DFT results

Calculations on BaSr4N2O2 (space group C2/m, monoclinic) with PBEsol0 (remark: without LO-TO splitting) yield a highest-frequency Γ mode without LO–TO splitting of 462 cm^-1.
With PBEsol, we obtain for Cu2InGaO4 (space group C2/m) (remark: doubtful) a static dielectric constant of 10.
Calculations on Ga2Te5 (space group I4/m) with LDA yield a volume per atom of 29 Å³/atom.
Calculations on AgSeO3 (space group P2_1/m, monoclinic) (biaxially strained by +4.5% in the (001) plane) with PBEsol yield a lowest Γ-point phonon frequency excluding acoustic modes (imaginary reported as negative) of -233.3 cm^-1.